DFT results

hybrid DFT (HSE06) predicts that La3Mo4O16F (space group P-1) has an average volume per atom of 15.6 Å^3/atom.